| compound | space group | case | functional | change in total magnetic moment of the cell on adding one Ga atom [μ_B] |
|---|---|---|---|---|
| Hf$_{2}$Al$_{4}$C$_{5}$ | R$\bar{3}$m | interstitial gallium | r²SCAN | 0.00 |